Computed values

HSE06+BSE gives BaCa3O4 [Cmmm] (P = 3 GPa) a refractive index at 589 nm with excitons of 2.018.
r2SCAN meta-GGA gives Sr2Si3 [Cmcm] (-1.2% biaxial strain in the (001) plane) a longest distance from Si to its first shell of neighbours of 2.419 Å and a strain normal to the (001) plane of 1.135 %.
DFT (PBEsol) predicts that Mg2HfGeO6 [R3] ([0001] axis strained uniaxially by +1.2%) has a mean electron mass of 0.45 m_e.
DFT (PBEsol) gives HfNb3Co8Ru4 [Pm-3m] a density of states within about 0.4 eV of the Fermi level of 1.471 states/eV per atom, a spin polarisation near the Fermi level of -48.22 % and a largest spin moment on one atom of 1.261 μB.
DFT (PBEsol) predicts that Mg4PbSiO8 [P3m1] has an onset of strong absorption (10 per μm) of 2.763 eV, a reflectance at 589 nm of 15.23 %, a refractive index at 589 nm of 2.276, an extinction coefficient at 589 nm of 0.082, a refractive index at 193 nm of 2.201 and an extinction coefficient at 193 nm of 0.605.
optPBE-vdW gives LaY3Ag4O4 [I4mm] ((100) in-plane biaxial strain of +1%) a calculated band gap of 0.00 eV.
LC-ωPBE predicts that Cs2SCl2Br4 [I4/mmm] (lattice fixed to that of Cs2SeCl2Br4) has a calculated band gap of 6.76 eV.
PET-OMAD-S (machine-learned potential) predicts that TiNb15 [Pm-3m] has a lowest optical phonon at the zone centre (negative if imaginary) of 99.22 cm⁻¹.